Computed values

LAK on r2SCAN geometries predicts that a Zn atom (bonded to 4 O; 3.58 Å from the defect) at an O vacancy holding one H (charge +1; as H on metal; the missing O was bonded to 2 In and 1 Ga; nearest metals Ga at 2.0 Å, In at 2.1 Å, In at 2.7 Å, Ga at 3.0 Å and Zn at 3.3 Å) in amorphous InGaZnO4 of low density (5.53 g/cm³) (remark: such values missed their lab check; a learned potential made the glass) has a QCC C_Q for Zn-67 of -25.8 MHz.